- amorphous Ga-Zn-O with Ga:Zn = 1:1, Zn atom (bonded to 4 O; 4.00 Å from the defect) at interstitial H (charge -1; as H on metal; nearest metals Ga at 1.6 Å, Zn at 2.1 Å, Ga at 2.9 Å, Zn at 3.0 Å and Zn at 3.3 Å): LAK on r²SCAN geometries (remark: such values missed their lab check; a learned potential made the glass; usually not the lowest form at this charge) ⁶⁷Zn NMR quadrupolar coupling parameter C_Q 7.6 MHz
- amorphous In-Zn-O with In:Zn = 1:5, Zn atom (bonded to 4 O; 3.45 Å from the defect) at an O vacancy holding two H (charge +2; as one H on metal and a hydroxyl; the missing O was bonded to 2 In and 2 Zn; nearest metals Zn at 1.9 Å, Zn at 1.9 Å, In at 2.6 Å, In at 2.9 Å and Zn at 3.3 Å): HSE06 on r²SCAN geometries (remark: such values missed their lab check; a learned potential made the glass; the sign means little, as η is near 1) ⁶⁷Zn NMR quadrupolar coupling parameter C_Q 22.6 MHz
- amorphous In-Zn-O with In:Zn = 1:2, Zn atom (bonded to 4 O at 1.95 to 2.01 Å), quenched sample no. 3, free of defects: HSE06 on r²SCAN geometries (remark: such values missed their lab check; a learned potential made the glass) ⁶⁷Zn NMR quadrupolar coupling parameter C_Q 18.1 MHz
- In-Ga-Zn oxide (amorphous, 1:3:6 metal atomic ratio), Zn atom (bonded to 4 O; 3.77 Å from the defect) at an O vacancy holding one H (charge +1; as H on metal; the missing O was bonded to 1 Ga and 3 Zn; nearest metals Zn at 1.7 Å, Zn at 2.1 Å, Ga at 2.7 Å, Zn at 2.7 Å and Ga at 3.5 Å): r²SCAN (remark: such values missed their lab check; a learned potential made the glass) ⁶⁷Zn NMR quadrupolar coupling parameter C_Q 23.6 MHz, asymmetry η_Q of the quadrupole coupling tensor 0.48
- amorphous Ga-Zn oxide (Ga:Zn = 5:1), Zn atom (bonded to 5 O at 1.95 to 2.49 Å), defect-free, quenched sample 8: HSE06 on r²SCAN geometries (remark: such values missed their lab check; a learned potential made the glass; the sign means little, as η is near 1) ⁶⁷Zn NMR quadrupolar coupling parameter C_Q 17.7 MHz
- amorphous Ga-Zn-O with Ga:Zn = 1:2, Zn atom (bonded to 4 O at 1.84 to 2.32 Å), quenched sample no. 3, free of defects: r²SCAN (remark: such values missed their lab check; a learned potential made the glass; the sign means little, as η is near 1) ⁶⁷Zn NMR quadrupolar coupling parameter C_Q 37.8 MHz, asymmetry η_Q of the quadrupole coupling tensor 0.97
- amorphous Ga-Zn-O with Ga:Zn = 1:5, Zn atom (bonded to 4 O at 1.92 to 2.05 Å) (the lower in coupling of 2 such), quenched sample no. 6, free of defects: r²SCAN (remark: such values missed their lab check; a learned potential made the glass) ⁶⁷Zn NMR quadrupolar coupling parameter C_Q 12.7 MHz, asymmetry η_Q of the quadrupole coupling tensor 0.81
- amorphous In-Zn-O with In:Zn = 1:1, Zn atom (bonded to 4 O at 1.97 to 2.08 Å), quenched sample no. 6, free of defects: HSE06 on r²SCAN geometries (remark: such values missed their lab check; a learned potential made the glass) ⁶⁷Zn NMR quadrupolar coupling parameter C_Q 31.6 MHz
- amorphous Ga-Zn-O with Ga:Zn = 2:1, Zn atom (neighbours O at 1.93, 1.97 and 2.05 Å; H at 1.63 Å; nearest metal Ga at 2.71 Å; 1.63 Å from the defect) at interstitial H (charge -1; as H on metal; nearest metals Zn at 1.6 Å, Ga at 1.9 Å, Ga at 2.9 Å, Ga at 2.9 Å and Ga at 3.0 Å): LAK on r²SCAN geometries (remark: such values missed their lab check; a learned potential made the glass; usually not the lowest form at this charge) ⁶⁷Zn NMR quadrupolar coupling parameter C_Q 25.9 MHz, asymmetry η_Q of the quadrupole coupling tensor 0.81
- a-InGaZnO4 cooled at a rate of 3 × 10¹² K/s, Zn atom (bonded to 4 O; 3.00 Å from the defect) at interstitial H (charge -1; as H on metal; nearest metals Zn at 1.6 Å, Ga at 1.7 Å, Zn at 3.0 Å, Ga at 3.2 Å and In at 3.3 Å): LAK on r²SCAN geometries (remark: such values missed their lab check; a learned potential made the glass; usually not the lowest form at this charge) ⁶⁷Zn NMR quadrupolar coupling parameter C_Q 27.1 MHz
- In-Ga-Zn oxide (amorphous, 1:2:1 metal atomic ratio), Zn atom (bonded to 4 O; 2.80 Å from the defect) at an O vacancy (charge +2; the missing O was bonded to 1 In and 2 Ga; nearest metals In at 2.4 Å, Ga at 2.4 Å, Zn at 2.7 Å, Zn at 2.8 Å and Zn at 3.0 Å): LAK on r²SCAN geometries (remark: such values missed their lab check; a learned potential made the glass) ⁶⁷Zn NMR quadrupolar coupling parameter C_Q -15.5 MHz
- In-Ga-Zn oxide (amorphous, 1:4:1 metal atomic ratio), Zn atom (bonded to 5 O; 3.02 Å from the defect) at an O vacancy holding one H (charge +1; as H on metal; the missing O was bonded to 2 Ga; nearest metals Ga at 1.8 Å, Ga at 2.4 Å, Zn at 2.7 Å, Ga at 2.9 Å and Zn at 3.0 Å): LAK on r²SCAN geometries (remark: such values missed their lab check; a learned potential made the glass; the sign means little, as η is near 1) ⁶⁷Zn NMR quadrupolar coupling parameter C_Q -12.6 MHz
- In-Ga-Zn oxide (amorphous, 1:3:2 metal atomic ratio), Zn atom (bonded to 4 O; 3.45 Å from the defect) at an O vacancy (charge 0; the missing O was bonded to 2 In and 1 Ga; nearest metals In at 1.3 Å, In at 1.8 Å, Ga at 2.9 Å, Zn at 3.3 Å and Zn at 3.5 Å): HSE06 on r²SCAN geometries (remark: such values missed their lab check; a learned potential made the glass) ⁶⁷Zn NMR quadrupolar coupling parameter C_Q 23.6 MHz
- amorphous In-Zn oxide (In:Zn = 2:1), Zn atom (bonded to 4 O at 2.00 to 2.02 Å), defect-free, quenched sample 8: HSE06 on r²SCAN geometries (remark: such values missed their lab check; a learned potential made the glass) ⁶⁷Zn NMR quadrupolar coupling parameter C_Q 11.2 MHz
- In-Ga-Zn oxide (amorphous, 5:1:3 metal atomic ratio), Zn atom (bonded to 4 O; to 5 O without the defect; 2.27 Å from the defect) at an O vacancy (charge +2; the missing O was bonded to 1 In and 3 Zn; nearest metals Zn at 2.2 Å, In at 2.2 Å, Zn at 2.3 Å, Zn at 2.3 Å and In at 2.8 Å): r²SCAN (remark: such values missed their lab check; a learned potential made the glass) ⁶⁷Zn NMR quadrupolar coupling parameter C_Q 12.5 MHz, asymmetry η_Q of the quadrupole coupling tensor 0.73
- amorphous In-Zn-O with In:Zn = 5:1, Zn atom (bonded to 5 O at 2.00 to 2.20 Å), quenched sample no. 4, free of defects: HSE06 on r²SCAN geometries (remark: such values missed their lab check; a learned potential made the glass) ⁶⁷Zn NMR quadrupolar coupling parameter C_Q -18.7 MHz
- amorphous In-Zn-O with In:Zn = 1:3, Zn atom (bonded to 4 O; 3.14 Å from the defect) at an O vacancy holding two H (charge 0; as two H on metals; the missing O was bonded to 4 Zn; nearest metals Zn at 1.7 Å, Zn at 2.0 Å, Zn at 2.5 Å, Zn at 3.1 Å and Zn at 3.4 Å): HSE06 on r²SCAN geometries (remark: such values missed their lab check; a learned potential made the glass; includes a lasting rearrangement of the glass) ⁶⁷Zn NMR quadrupolar coupling parameter C_Q -25.3 MHz
- In-Ga-Zn oxide (amorphous, 5:1:6 metal atomic ratio), Zn atom (bonded to 4 O; 3.45 Å from the defect) at an O vacancy with one H 2.7 Å away (charge -1; as H on metal; the missing O was bonded to 1 In and 3 Zn; the metals nearest to the vacant site are Zn at 1.6 Å, Zn at 1.8 Å, In at 2.0 Å, Zn at 2.2 Å and Zn at 3.1 Å): r²SCAN (remark: such values missed their lab check; a learned potential made the glass; it may ionize in a larger cell; metals trap two of the electrons, and in HSE06 such forms are almost never as stable as charge +1; the sign means little, as η is near 1) ⁶⁷Zn NMR quadrupolar coupling parameter C_Q -11.9 MHz, asymmetry η_Q of the quadrupole coupling tensor 0.98